Simulation summary

At the DFT-PBEsol level, VNiSi (No. 216) (remark: without LO-TO splitting) shows a highest phonon wavenumber at q = 0 (without LO–TO splitting) of 337 cm⁻¹. According to DFT-PBEsol, a neutral Ge-on-Sn antisite defect (next to 6 Te) in Sn2GeSeTe2 (No. 156) (24-atom simulation cell, with respect to the elemental phases) has an E_form of 0.41 eV.